First-principles data

Hg on Si's site in zinc-blende SiGe (F-43m) (an ordered alloy, charge +1, spin 3/2, about Td symmetry, nucleus: Si with 4 Ge at 2.40 Å, 7.87 Å from the atom with the most spin, mean of 12 alike) was studied in PBEsol on HSE06 geometries (remark: the ground state is unsure; probably depends on the cell's size; sensitive to the k-mesh; the isotropic part lacks core polarization), where its isotropic part of the ²⁹Si hyperfine tensor equals -1.71 MHz and its axial component b of the ²⁹Si hyperfine tensor (A∥ = a + 2b) equals -0.79 MHz.

The B_{C}–Mg_{Si} center in 4H-carborundum (4H polytype, charge 0, spin 1/2, on the hexagonal site of Si and the quasi-cubic site of C, about C1 symmetry, nucleus: Si with 4 C at 1.86 to 1.89 Å, 1.86 Å from the atom with the most spin, the lower in isotropic coupling's size of 2 such) was studied in PBEsol on HSE06 geometries (remark: this charge is never the stable one; the isotropic part lacks core polarization), where its isotropic part of the ²⁹Si hyperfine tensor equals 13.1 MHz and its axial component b of the ²⁹Si hyperfine tensor (A∥ = a + 2b) equals 0.20 MHz.